When amorphous gallium zinc oxide (2:1 Ga:Zn) with one O replaced by N (Fermi level at the conduction band minimum, against ½N2 and ½O2) is calculated with HISS (remark: a learned potential made the glass; not checked against measurements, and a related check on crystals missed; a single hole may be bound too weakly), the standard deviation over sites of the formation energy (charge 0) is 0.21 eV.
When a C atom (in CH3; bonded to 3 H, and to Ru of the surface) of the adsorbed product of the step InMe3 → InMe2* + Me* on (2×2)-O_hcp/Ru(0001) at θ_O = 0.25 (coverage 0.99 per nm²) is calculated with PBEsol ΔSCF on r²SCAN+rVV10 geometries (remark: its lab check passed, but had no case like this; the product may have lower forms), the core-level C 1s binding energy (from the Fermi level, calibrated to one measured line) is 283.24 eV.
When perovskite BaZrO3 with 1 Ga for Zr and 1 Ta for Zr in 8 formula units (lowest arrangement found, stress-free, space group P4/m) is calculated with DD-PBE0 on r²SCAN+rVV10 geometries (remark: not checked against measurements; its symmetry isn't settled), the theoretical band gap is 4.69 eV.
When (0001)-oriented wurtzite-type ZnO between Ti(0001) electrodes at zero bias (8 cation planes thick, hcp Ti strained to fit the film, single domain) is calculated with r²SCAN+rVV10 (remark: the same calculation in HSE06 missed its lab check; an electrode reconstructed; an interface reacted; carriers spilled into the film in r2SCAN+rVV10, so barriers and fields reflect a pinned band edge, not the interface), the electron barrier (interface that the polarization points away from) is -0.88 eV, the electron barrier (interface that the polarization points toward) is -0.19 eV, the hole barrier (interface that the polarization points away from) is 2.06 eV and the hole barrier (interface that the polarization points toward) is 1.37 eV.